formula  symmetry  case  theory  remark  elastic strain energy [meV per atom]
trigonal Si7C  P3m1  +1.6% uniaxial strain along [11-20]  PW91  doubtful: it includes the strain energy of another functional's geometry  1.711